Calculated properties

r2SCAN with half a core hole predicts that an O atom (neighbours Ga at 1.85 Å (which has 4 O), In at 2.06 Å (5 O), In at 2.13 Å (6 O)) in amorphous InGaZnO4 (defect-free, melt-quenched sample 5, broadened by 1 eV, energy scale aligned to the experimental peak of ZnO) (remark: such values missed their lab check; a learned potential made the glass) has a X-ray absorption onset E_onset at the O K edge (0.25 Mb criterion) of 531.89 eV, an absorption-weighted mean photon energy ⟨E⟩ at the O K edge from 528 to 548 eV of 538.81 eV, an energy position of peak 1 of 2 in the O K-edge X-ray absorption near-edge structure of 534.1 eV and an absorption peak position E_peak at the O K edge (peak 2 of 2) of 538.2 eV.

rev-vdW-DF2 predicts that an adsorbed bismuth cluster of 3 atoms on clean GaN(10-10) (most favorable adsorption geometry found, cluster unreacted with the surface) (remark: the same calculation in r2SCAN+rVV10 missed its lab check) has an Eb/n relative to isolated adatoms (positive = attractive) of 0.64 eV, an energy to remove one atom from the cluster as an isolated adatom of 0.46 eV and a cohesive energy per atom of the adsorbed cluster, including its bonding to the surface, vs. free atoms (positive = bound) of 2.91 eV.

DD-PBE0 on HSE06 geometries predicts that the complex formed by antimony on a lattice site and selenium on a lattice site (Sb_Si–Se_Si) in diamond cubic Si (charge 0, spin 1/2, about C3v symmetry, nucleus: Se with 3 Si at 2.42 Å, part of the defect, 2.42 Å from the atom with the most spin) (remark: probably depends on the cell's size) has an integrated spin magnetization in the atom's Voronoi volume of 0.030 electrons.

RPBE//rev-vdW-DF2 gives N2H4 on PF3/Ir(111) at a precoverage of 2.9 PF3/nm² (surface cell area 1.03 nm²) (remark: the same calculation in rev-vdW-DF2 missed its lab check on clean surfaces) a ΔE_ads (negative for stable adsorption) of -0.76 eV and an adsorption energy difference from the bare surface (positive if weaker) of -0.02 eV.

r2SCAN+rVV10 predicts that the reaction Si-O + NH3 → Si-NH2 + H-O of one molecule with one Si-O bond in amorphous Y2Si2O7 (at one 1.65 Å bond picked for a low product, with the attacked Si bonded to 4 O, and the leaving O to 1 Si and 2 Y at angles of 92° and 122° to the bond) (remark: barely checked against measurements; a learned potential made the glass; other bonds change too; probably about 0.2 eV too low, to judge by coupled cluster on molecules; the search is unsure in glasses with a metal) has a barrier height ΔE‡ relative to the infinitely separated molecule and glass of 2.07 eV.

RPBE predicts that ZnSe in F-43m (in tension along [110], other stresses relaxed) (remark: not checked against measurements) has a nominal tensile strain at the stress maximum of 25 %.

r2SCAN-D4/SMD//B3LYP-D4 predicts that the aqueous reaction Si(OH)2F-OH + H2PO4⁻ (Si–O bond scission) (associative pathway, 3 additional explicit waters, etchant concentration 1 mol/L) (remark: this method missed its lab check; the change with temperature is unreliable) has a log10(k_Eyring/s⁻¹) per bond at 80 °C with 1 mol/L etchant of 8.0 and a log10(k_Eyring/s⁻¹) per bond at 160 °C with 1 mol/L etchant of 7.2.

RPBE + transition-state theory with a kT/h prefactor gives a near-interface Al-Sn bond in amorphous Al2O3/SnO(001) (0.7 Å into the SnO from interface 1, total charge 0, reaction: Al-Sn + HF → Al-F + H-Sn) (remark: one path at one site in one model; may include a change elsewhere in the stack; more than one step, with one saddle converged; not checked against measurements) a lg(kf/s⁻¹), ZPE-corrected, at 125 °C of -13.4 and a lg(kf/s⁻¹), ZPE-corrected, at 400 °C of -2.4.

r2SCAN on r2SCAN+rVV10 geometries gives a surface N atom (bonded to 2 H and Si, and to Fe of the adsorbate; donating an H bond to N; level with the adsorbate-free surface's top heavy atom) beside the adsorbed product of the step Fe(CO)5 → Fe(CO)4* + CO on β-Si3N4(0001) with 6.0 NH2 and 6.0 NH per nm² (coverage 0.67 per nm²) (remark: the product may have lower forms) an atoms-in-molecules (AIM) charge on N in the ground state of -1.54 e.

rev-vdW-DF2 predicts that the reaction Al(CH3CH(CH2)CH3)2* + NiCl2* → Al(CH3CH(CH2)CH3)2Cl* + NiCl* on Al-terminated NiAl(100) (remark: this method missed its lab check) has a transition-state energy relative to the separately adsorbed reactants of 0.58 eV.

r²SCAN gives an O vacancy with added H near the interface of amorphous ZrO2 on amorphous Al2O3 (5.4 Å into the amorphous ZrO2 from interface 1) (remark: one site in one model; a metastable level in HSE06; the glass itself may hold the carrier; includes a wider rearrangement of the stack; its depth differs with its charge; the same calculation in HSE06 missed its lab check) a defect level (+1/0) above EV of a-ZrO2 of 3.62 eV and a defect level (0/-1) above EV of a-ZrO2 of 3.50 eV.

HSE06 gives Si on S's site in free-standing monolayer 1T-PtS2 (remark: the same atoms are lower as another defect; such sites, shapes and spins missed their lab check) a M_tot (spin only, q = +1) of 1 μB, a dNN(Si–Pt), q = +1 of 2.23 angstrom, an atomic charge of Si by Bader partitioning, total charge +1 of 1.89 e, a M_tot (spin only, q = 0) of 0.0 μB, a dNN(Si–Pt), q = 0 of 2.26 angstrom and an atomic charge of Si by Bader partitioning, total charge 0 of 1.95 e.

DD-r2SCAN gives As on Si's site next to vanadium (V, which isn't a vacancy) on Si's site in 4H-SiC in P63mc (in its lowest form at each charge) (remark: not checked against measurements) a (0/+) CTL above the VBM of 1.64 eV, a d(ET − EV)/dp, +1/0 level of 14 meV/GPa and a pressure dependence of the (+1/0) level depth below EC, d(EC − ET)/dP of -11 meV/GPa.

transition-state theory on HSE06-D3(BJ)//r2SCAN+rVV10 predicts that the reaction Sb(CH3)3(g) → Sb(CH3)2* + CH3* (dissociative adsorption) at the two atoms of one dimer (bare As and bare As) on clean GaAs(001)-c(4×4)β (the dimer is the middle one of its block, 1.28 nm² cell) (remark: r2SCAN+rVV10 missed its lab check on barriers; one fragment hasn't reached its own site) has a log10 of the gas-surface reaction rate in s⁻¹ per free site at a reactant gas pressure of 1 Torr and 400 °C of -10.7, a log10 of the gas-surface reaction rate in s⁻¹ per free site at a reactant gas pressure of 1 Torr and 550 °C of -8.2, a log10 of the gas-surface reaction rate in s⁻¹ per free site at a reactant gas pressure of 1 Torr and 700 °C of -6.5, a log10 of the surface reaction rate constant in s⁻¹, starting from the adsorbed state, at 400 °C of -4.1, a log10 of the surface reaction rate constant in s⁻¹, starting from the adsorbed state, at 550 °C of -0.8 and a log10 of the surface reaction rate constant in s⁻¹, starting from the adsorbed state, at 700 °C of 1.5.

HSE06-D3(BJ)//r2SCAN+rVV10 predicts that the reaction Hf* + 4 F* + iPrOH(g) → Hf vacancy + HfF3(OiPr)(g) + HF(g) at a top Hf atom (originally bonded to 6 F; already out on the surface, 6.3 Å from its lattice site) on fluorinated monoclinic HfO2(-111), with 18.3 F per nm² (in a rebuilt form of the surface, 1.31 nm² cell) (remark: r2SCAN+rVV10 missed its lab check on which materials etch; the surface has many rebuilt forms, and lower ones may exist; the surface is metastable, as it has a lower form) has an overall reaction energy per removed atom of 2.74 eV.

r²SCAN gives the complex formed by an oxygen interstitial and an oxygen interstitial (O_i–O_i) in zinc-blende Si0.5Ge0.5 (an ordered alloy, charge 0, Cs symmetry, local vibrational mode: the 4th highest of 7, mainly a stretch of Ge-O) a harmonic wavenumber of 529 cm⁻¹ and a harmonic vibrational wavenumber after ¹⁶O → ¹⁸O substitution of both defect O atoms of 514 cm⁻¹.

RPBE//rev-vdW-DF2 predicts that HCOO* dissociation to HCO* + O* at the (111) surface of platinum (remark: not checked against measurements) has a ΔEr (each adsorbed species calculated separately) of 0.80 eV.

r²SCAN gives an In atom (bonded to 6 O; 3.85 Å from the defect) at interstitial H (charge -1; as H on metal; nearest metals In at 1.8 Å, In at 1.9 Å, In at 2.9 Å, In at 3.0 Å and Ga at 3.7 Å) in amorphous ternary oxide containing indium and gallium in a mole ratio of 2 to 1 (remark: not checked against measurements; a learned potential made the glass; usually not the lowest form at this charge; without the cell's charged background, about 0.2 eV higher per unit of positive charge; with the core hole its sign may differ) an In 1s BE shift (initial state only) vs. mean In BE of the defect-free film of -0.24 eV and an initial-state contribution to the In 1s binding energy shift, referenced to the same atom with no defect present of -0.20 eV.

r²SCAN predicts that one impact of a neutral 25 eV Ar atom on amorphous SiO2 bearing 2.1 trimethylsiloxy (OSiMe3) groups and 2.1 OH groups per nm² (θ = 0°, impact point 0.1 Å from the uppermost Si atom, impact parameters 1.55 Å and 1.67 Å to two H atoms at +1.8 Å and +1.9 Å relative to the top, Ts = 0 K) (remark: not checked against measurements; a longer run might end differently; one trajectory, not a mean; a learned potential made the glass) has a net energy change of the relaxed slab plus any departed species at rest, relative to the pristine slab and the free projectile of 3.88 eV.

r²SCAN predicts that an ordered alloy with B on 1 of 8 In sites in InP in F-43m (neutral In7BP8 cell of symmetry F-43m, in tension along [111], other stresses relaxed) has a volumetric strain at a tensile strain of 1% of 0.6 %, a volumetric strain at a tensile strain of 2.5% of 1.4 %, a volumetric strain at a tensile strain of 3.8% of 2.1 %, a volumetric strain at a tensile strain of 4.4% of 2.5 % and a volumetric strain at a tensile strain of 5% of 2.9 %.

HSE06 on r2SCAN+rVV10 geometries predicts that a free-standing (001) film of 6 cation layers cut from polar orthorhombic (Pca21) HfO2 (polar axis c, 1×2 cell, with 1 × (F⁻ added on the positive face and O replaced by F on the negative face) per 52 Å² cell) (remark: not checked against measurements; the k-mesh can miss a band edge) has a bulk-based EA of the negatively polarized surface of 2.55 eV.

HSE06 predicts that bromine substituting for antimony (Br_Sb) in ordered Ga0.5Al0.5Sb in #115 (ordered phase of the alloy) (remark: a further charge may be stable) has a highest thermodynamically stable charge state of 2 e and a lowest stable charge state of 0.00 e.

HISS gives a threefold-coordinated C atom (Si_3≡C•) near the interface of SiO2 on polar 4H-SiC faces (0.8 Å into the 4H-SiC from interface 2, the C face, (000-1), of 4H-SiC against SiO2, total charge 0, reaction: C-H + H2O → C-OH + H2) (remark: one path at one site in one model; a lower spin state wasn't relaxed; not checked against measurements) an energy barrier from the initial state to the transition state of 6.77 eV and a backward barrier of 4.30 eV.

LDA on r2SCAN+rVV10 geometries gives a zero-bias junction of FE ZrO2(001) (Pca2_1) with Ti-terminated TiN(111) on both sides (8 cation planes thick, rock-salt TiN strained to fit the film, abrupt single-domain model, polarization counted from cubic fluorite, with 1/2 N added for each outermost cation at its top interface, polarized toward the top interface) (remark: not checked against measurements; a band edge is near the Fermi level in r2SCAN+rVV10, so carriers may spill into the film in the reference capacitor; electrons in the film probably pin an interface's barrier in the reference capacitor) a change in conduction band offset at the top electrode relative to the stoichiometric interface of 0.14 eV.